Computed values

crystal & symmetry & system & functional & remark & result \\
\hline
OsAl & Pm-3m & dissolved Co, rich limits set by the pure elements or spontaneous vacancies, ignoring other compounds & RPBE on r2SCAN geometries & the same calculation in r2SCAN missed its lab check; this route is in doubt & Os-rich equilibrium activation enthalpy of diffusion via V_Os, with its most stable site as the zero of energy 3.93 eV; activation energy for Al-vacancy-mediated diffusion at equilibrium under Os-rich conditions, referenced to the most stable site 6.60 eV; activation energy for Os-vacancy-mediated diffusion at equilibrium under Al-rich conditions, referenced to the most stable site 3.21 eV; Al-rich equilibrium activation enthalpy of diffusion via V_Al, with its most stable site as the zero of energy 8.77 eV \\
gallium zinc oxide (amorphous, 5 Ga per 1 Zn) & - & O atom (bonded to 3 Ga at 1.83 to 1.96 Å), defect-free quenched configuration #7 & HSE06 on r2SCAN geometries & such values missed their lab check; a learned potential made the glass & NQCC C_Q for ¹⁷O 5.42 MHz \\